Calculated properties

formula & functional & remark & electron Schottky barrier height [eV] & hole barrier height [eV] \\
\hline
C49-TiSi2(010) on Si(001) & HSE06 & an idealized interface; the same calculation in r2SCAN failed its lab check & 0.53 & 0.62 \\